Simulation summary

Calculations on Bi4Hf (#124) with r²SCAN+rVV10 yield a quadrupole coupling size (Bi) of 781 MHz and a highest NQR line (Bi) of 128 MHz.

Calculations on TaLi3SeS3 (#160) with r²SCAN+rVV10 yield a quadrupole coupling size (Ta) of 167 MHz, a highest NQR line (Ta) of 35.8 MHz, a field gradient Vzz (Se) of -2.66 ×10²¹ V/m², a field gradient's asymmetry (Se) of 0.00, a field gradient Vzz (S) of -1.65 ×10²¹ V/m² and a field gradient's asymmetry (S) of 0.04.

With r²SCAN+rVV10, we obtain for TaHSeS (#160) a quadrupole coupling size (S) of 3.31 MHz and a highest NQR line (S) of 1.65 MHz.

Calculations on Cm2GeMoO8 (#82) with DFT-r2SCAN yield a quadrupole coupling size (Mo) of 5.81 MHz and a highest NQR line (Mo) of 1.74 MHz.

Calculations on HfCaSb2 (#166) with r²SCAN+rVV10 yield a quadrupole coupling size (Hf) of 519 MHz, a highest NQR line (Hf) of 111 MHz, a field gradient Vzz (Sb) of -3.09 ×10²¹ V/m², a field gradient's asymmetry (Sb) of 0.00, a quadrupole coupling size (Sb) of 40.5 MHz and a highest NQR line (Sb) of 12.2 MHz.

Calculations on CoZnLi2F6 (#146) with r²SCAN+U yield a quadrupole coupling size (Co) of 93.5 MHz and a highest NQR line (Co) of 20.0 MHz.

Calculations on Cs4OCl2 (#12) with r²SCAN+rVV10 yield a quadrupole coupling size (Cl) of 2.66 MHz and a highest NQR line (Cl) of 1.34 MHz.

Calculations on GeV4Se4S4 (#216) with DFT-r2SCAN yield a quadrupole coupling size (S) of 21.0 MHz and a highest NQR line (S) of 10.5 MHz.

Calculations on InPt2GdSi (#129) with DFT-r2SCAN yield a quadrupole coupling size (In) of 98.5 MHz, a highest NQR line (In) of 16.4 MHz, a field gradient Vzz (Si) of -1.85 ×10²¹ V/m² and a field gradient's asymmetry (Si) of 0.00.

With r²SCAN+rVV10, we obtain for CaH2Cl6 (#15) a quadrupole coupling size (H) of 0.137 MHz and a highest NQR line (H) of 0.103 MHz.

With r²SCAN+U+rVV10, we obtain for CsMgTiBr6 (C2) a quadrupole coupling size (Mg) of 0.436 MHz, a highest NQR line (Mg) of 0.116 MHz, a field gradient Vzz (Ti) of 8.74 ×10²¹ V/m², a field gradient's asymmetry (Ti) of 0.30, a quadrupole coupling size (Ti) of 52.2 MHz and a highest NQR line (Ti) of 11.1 MHz.

Calculations on Pt2NiZr (#123) with DFT-r2SCAN yield a quadrupole coupling size (Ni) of 9.11 MHz and a highest NQR line (Ni) of 4.56 MHz.

Calculations on Cr2TiB2 (#139) with DFT-r2SCAN yield a quadrupole coupling size (Cr) of 4.16 MHz, a highest NQR line (Cr) of 2.08 MHz, a field gradient Vzz (B) of -0.54 ×10²¹ V/m², a field gradient's asymmetry (B) of 0.00, a quadrupole coupling size (B) of 0.527 MHz and a highest NQR line (B) of 0.263 MHz.

With DFT-r2SCAN, we obtain for SrAu9Zn2 (I41/amd) a quadrupole coupling size (Zn) of 8.40 MHz and a highest NQR line (Zn) of 2.45 MHz.

With r²SCAN+rVV10, we obtain for Cs2TiTe2S (C2/m) a quadrupole coupling size (S) of 2.03 MHz and a highest NQR line (S) of 1.13 MHz.

Calculations on AuNbTiHf (#99) with DFT-r2SCAN yield a quadrupole coupling size (Ti) of 11.3 MHz, a highest NQR line (Ti) of 2.42 MHz, a field gradient Vzz (Nb) of 9.84 ×10²¹ V/m², a field gradient's asymmetry (Nb) of 0.00, a quadrupole coupling size (Nb) of 76.2 MHz and a highest NQR line (Nb) of 12.7 MHz.

With DFT-r2SCAN, we obtain for LaRuGa (P4/nmm) a quadrupole coupling size (Ru) of 127 MHz, a highest NQR line (Ru) of 38.0 MHz, a field gradient Vzz (Ga) of -0.90 ×10²¹ V/m², a field gradient's asymmetry (Ga) of 0.00, a quadrupole coupling size (Ga) of 3.72 MHz and a highest NQR line (Ga) of 1.86 MHz.

Calculations on Rh4La2Li2B (#139) with DFT-r2SCAN yield a quadrupole coupling size (B) of 1.81 MHz and a highest NQR line (B) of 0.903 MHz.

With r²SCAN+U, we obtain for MnK2Br2F2 (#139) a quadrupole coupling size (Mn) of 5.70 MHz, a highest NQR line (Mn) of 1.71 MHz, a field gradient Vzz (Br) of 12.5 ×10²¹ V/m², a field gradient's asymmetry (Br) of 0.00, a quadrupole coupling size (Br) of 93.4 MHz and a highest NQR line (Br) of 46.7 MHz.

Calculations on AgNi2Ba2 (#71) with DFT-r2SCAN yield a quadrupole coupling size (Ni) of 17.8 MHz, a highest NQR line (Ni) of 9.56 MHz, a field gradient Vzz (Ag) of -15.2 ×10²¹ V/m² and a field gradient's asymmetry (Ag) of 0.53.

With DFT-r2SCAN, we obtain for Hf6AlBi2 (P-62m) a quadrupole coupling size (Bi) of 52.1 MHz and a highest NQR line (Bi) of 8.68 MHz.

With DFT-r2SCAN, we obtain for ZrBaGe3O9 (#188) a quadrupole coupling size (Zr) of 1.68 MHz, a highest NQR line (Zr) of 0.504 MHz, a field gradient Vzz (Ge) of 6.31 ×10²¹ V/m², a field gradient's asymmetry (Ge) of 0.77, a quadrupole coupling size (Ge) of 29.9 MHz and a highest NQR line (Ge) of 4.74 MHz.

With DFT-r2SCAN, we obtain for ThCaH4 (#123) a quadrupole coupling size (Th) of 1374 MHz, a highest NQR line (Th) of 412 MHz, a field gradient Vzz (H) of 0.20 ×10²¹ V/m², a field gradient's asymmetry (H) of 0.87, a quadrupole coupling size (H) of 0.014 MHz and a highest NQR line (H) of 0.013 MHz.

Calculations on Nb2ZrP (#63) with DFT-r2SCAN yield a quadrupole coupling size (Nb) of 33.2 MHz, a highest NQR line (Nb) of 5.12 MHz, a field gradient Vzz (P) of 1.17 ×10²¹ V/m² and a field gradient's asymmetry (P) of 0.04.